Simulation summary

Compound, Symmetry, System, lab value, Functional, Remark, Result
AlCu, "P2_1/m, No. 11", -, -, r²SCAN, -, shortest interatomic distance 2.455 Å
La2AgZn4Ge3, "C222, No. 21", -, -, r²SCAN, -, length of lattice vector a 6.111 Å; lattice parameter b 6.119 Å; c 10.56 Å
CaAg2GeF8, Cmmm, "(010) surface, 11.4 Å film", -, HISS, -, electron affinity 3.35 eV
NiAs-type NbS, P63/mmc, "(10-10) surface, 16.9 Å film", -, r²SCAN, -, density of states N(E) averaged over approximately E_F ± 0.2 eV 0.611 states/eV per atom
BaMgAl2Si(010) slab, "Imm2, No. 44", 9.2 Å thick film, -, HSE, doubtful, density of states N(E) averaged over approximately E_F ± 0.2 eV 0.530 states/eV per atom
La2Cu2Ga(101) slab, "P4/mbm, No. 127", 3.5 Å thick film, -, HSE, doubtful: it includes the strain energy of another functional's geometry, surface energy 0.99 J m⁻²
rhombohedral BiFeO3, R3c, "Sr substituting for Bi, 1 in 8", -, MS-PBEl, doubtful, calculated maximum gap around the Fermi energy 0.804 eV
CaRhAl5, P4/mmm, "Pb substituting for Al (12-fold site), 1 in 20", -, rev-vdW-DF2, doubtful: it includes the strain energy of another functional's geometry, substitution energy 0.34 eV
Ti4Mn2Rh4Au2AlGa3, "Fmm2, No. 42", -, -, r2SCAN+rVV10, -, atomic volume 14.0 Å^3/atom
tantalum disilicide (TaSi2), "P3_212, No. 153", "lutetium at the tantalum position, 1/9 substitution", -, r²SCAN, -, substitution energy 0.75 eV
Y4ZnC2Bi, "P-6m2, No. 187", -, -, r²SCAN, -, formation energy from the elements -0.55 eV atom⁻¹
Sr4CaCdAl14, "I-42m, No. 121", -, -, TPSS, doubtful: it includes the strain energy of another functional's geometry, formation energy from the elements -0.15 eV atom⁻¹
YScTe, "P4/nmm, No. 129", "neutral vacant scandium site, 24 atoms per supercell", -, HSE, -, density of states N(E) averaged over approximately E_F ± 0.4 eV 0.604 states/eV per atom
MgSc2O, "R3m, No. 160", -, -, r²SCAN, -, length of lattice vector a 3.225 Å; c 23.17 Å; theoretical density 3.110 g cm⁻³; average nearest-neighbor distance 2.467 Å; shortest interatomic distance 2.207 Å
ScCoPt2, P4/mmm, -, -, MACE-MPA-0 (machine-learned potential), -, elastic constant C44 109.2 GPa; ν_VRH 0.305; polycrystalline longitudinal sound velocity 4.716 km s⁻¹; S-wave velocity of the polycrystalline material 2.498 km s⁻¹; θ_D from elastic constants 335.7 K
CuHgInTe3(010) slab, "Cm, No. 8", 8.9 Å thick film, -, r²SCAN, -, ionization energy 4.89 eV
Cu11Al(10-10) slab, "P-62m, No. 189", 7.6 Å thick film, -, r²SCAN, -, calculated band gap 0.00 eV
RhNi4(110) slab, "I4/mmm, No. 139", 5.4 Å thick film, -, HSE12s, "doubtful: the run may have ended in a false, metastable or unconverged electronic or spin state", density of states N(E) averaged over approximately E_F ± 0.2 eV 0.267 states/eV per atom; spin polarization near E_F -5.96 %; maximum spin magnetic moment on a single atom 1.585 Bohr magnetons
In4AlAs2Sb3, Imm2, -, -, GGA-PBEsol, -, atomic volume 30.8 Å^3/atom
Mg5Sb, Cmmm, "(100) surface, 6.6 Å film", -, PBEsol+D3(BJ), -, workfunction 3.86 eV
Na2PdCl6, -, sheet, -, HSE, -, calculated maximum gap around the Fermi energy 3.110 eV; calculated HOMO-LUMO gap 3.110 eV
CsCuCdSe2, "Cmme, No. 67", -, -, r²SCAN, -, calculated maximum gap around the Fermi energy 2.102 eV; calculated HOMO-LUMO gap 2.102 eV
BaNb7O9, "P4/mmm, No. 123", -, -, r2SCAN+SOC, -, density of states N(E) averaged over approximately E_F ± 0.4 eV 0.238 states/eV per atom
zinc telluride (ZnTe), "Pmmn, No. 59", "(010) surface, 13.2 Å thick film", "bulk ZnTe (cubic, F-43m): band gap 2.26 eV (300 K)", GLLB-SC, -, calculated E_g (direct) 2.402 eV